Calculated properties

* VSiSb (P4/nmm), (100) slab, film thickness 3.5 Å: r2SCAN+rVV10 (remark: doubtful: the gap is so narrow that the bands may be crossed or inverted) calculated band gap 0.04 eV
* CaNiSi₃ (I4mm), (100) slab, film thickness 6.1 Å: HSE12s calculated band gap 0.00 eV